| Compound | Symmetry | System | Theory | Remark | Result |
|---|---|---|---|---|---|
| monoclinic SnCsCl3 (010) | P2_1/c, #14 | a half-occupied layer of Cs termination above SnCl | r2SCAN+rVV10 | - | outer atoms move out from slab middle (Cs) -0.29 Å |
| TeO3 (001) | Pnna, #52 | a half-occupied layer of O termination above Te, from the bulk band edges | r²SCAN | - | ionization energy 10.14 eV |
| BaGa2Si2O8 | C2/c | K on Ba's site | r2SCAN with HSE06 band edges | further charges may be stable | unpaired electrons (charge 0) 1; unpaired electrons (charge -1) 0.00 |
| Gd2Si2O7 (01-1) | P-1, #2 | O termination above O and GdO, from the bulk band edges | r²SCAN | - | electron affinity 2.19 eV |
| delta′-SrSiO3 | - | silicon self-interstitial, in the growth that favours it most | r2SCAN with HSE06 band edges | - | formation energy with Fermi level in mid gap 3.08 eV |
| Rh2SrP2 (101) | I4/mmm, #139 | P termination above Rh | r²SCAN | - | tensile surface stress averaged over directions 0.7 N/m |
| α-LaS2 | P2_1/c, #14 | neutral missing lanthanum atom, La-rich | r²SCAN | - | defect formation energy 8.67 eV |
| chalcopyrite MgGeP2 (101) | - | a half-occupied layer of P termination above Mg, from the bulk band edges | HSE | - | ionization energy 5.16 eV |
| defect chalcopyrite Ga2ZnSe4 (110) | - | a half-occupied layer of GaSe2 termination above Se, from the bulk band edges | r²SCAN | - | ionization energy 6.56 eV |
| theta-Al2O3 | - | complex formed by an interstitial hydrogen atom and gallium replacing aluminum | PBE0 | - | binding energy (positive if they attract) (Ga_Al(0) + H_i(+1) → Ga_Al–H_i(+1)) 0.04 eV; binding energy (positive if they attract) (Ga_Al(0) + H_i(-1) → Ga_Al–H_i(-1)) 0.07 eV |
| AuThSi (10-11) | P-6m2, #187 | Au termination above Th | r²SCAN | - | work function 3.40 eV |
| ordered CaHf0.5Zr0.5O3 | P2_1/c, #14 | missing zirconium atom | r2SCAN with HSE06 band edges | - | transition level above valence band (+1/0) 1.49 eV; transition level below conduction band (+1/0) 4.36 eV; transition level above valence band (0/-3) 1.74 eV; transition level below conduction band (0/-3) 4.12 eV; transition level above valence band (-3/-4) 1.88 eV; transition level below conduction band (-3/-4) 3.98 eV |
| hexagonal La2O3 | P-3m1 | N on O's site next to Y on La's site | PBE0 | - | metastable transition level above valence band (+1/0) 2.42 eV |
| MoP | I41md | (103) surface, ending in Mo over MoP and, on the other side, ending in P over MoP | r²SCAN | - | mean surface energy 1.93 J/m²; mean tensile surface stress averaged over directions 1.8 N/m |
| ordered Mg0.5Cd0.5Te | Pmn2_1, #31 | cadmium-on-tellurium antisite defect, site 2a at 0 0.08 0.37 | r2SCAN+rVV10 with HSE06 band edges | further charges may be stable | zero phonon line (hole capture at charge 0) 1.19 eV; relaxation energy (hole capture at charge 0) 0.57 eV; emission peak if radiative (hole capture at charge 0) 0.61 eV; emission width at 300 K (hole capture at charge 0) 0.41 eV |
| NaCu(SO4)F | C2/c | (100) surface, ending in O over O and NaCuSF, from the bulk band edges | r²SCAN | - | ionization energy 7.29 eV |
| Sn2RbBr5 (101) | I4/mcm, #140 | a half-occupied layer of Br termination above Br and Sn | r2SCAN+rVV10 | - | outer atoms move out from slab middle (Br) 0.06 Å |
| La4GeSe3 (101) | I4/mmm, #139 | LaSe termination above LaGe | r2SCAN+rVV10 | - | work function 2.61 eV |
| Co4TbB4 (101) | P4_2/nmc, #137 | a half-occupied layer of Tb2B2 termination above Co | r²SCAN | - | work function 3.50 eV |
| zircon-type CrCaO4 (101) | - | Ca termination above 2 O, from the bulk band edges | HSE | - | ionization energy 6.87 eV |
| CaNi2O5 (021) | Pmmn, #59 | 2 O termination above O, from the bulk band edges | r²SCAN | - | electron affinity 5.29 eV |
| Ta2Sr4O9 | P6_3/m, #176 | titanium replacing tantalum, in the growth that favours it most | r2SCAN with HSE06 band edges | - | formation energy with Fermi level at valence band top (charge +1) 0.29 eV; formation energy with Fermi level at valence band top (charge 0) 1.72 eV; formation energy with Fermi level at valence band top (charge -1) 2.91 eV; formation energy with Fermi level at valence band top (charge -2) 8.21 eV |
| SmCsS2 (0001) | R-3m, #166 | a half-occupied layer of Cs termination above S, from the bulk band edges | r2SCAN+rVV10 | 4f levels left out | electron affinity -0.28 eV |
| beta-Ga2O3 | C2/m | C on O's site next to N on O's site | HSE | C_O–N_O(+4) may not be converged; the host may rearrange around C_O–N_O(+4) | transition level above valence band (+4/+3) 0.45 eV; transition level below conduction band (+4/+3) 3.74 eV |